Computed values

r2SCAN predicts that cleavage on the (0001) plane of CrSi2 [P6222] (C40 structure, cut between atomic planes 2.10 Å apart, with Cr and Si outermost on both sides) (remark: on a k-mesh that may miss the band edges) has a calculated bandgap after rigid cleavage with the two halves far apart of 0.00 eV.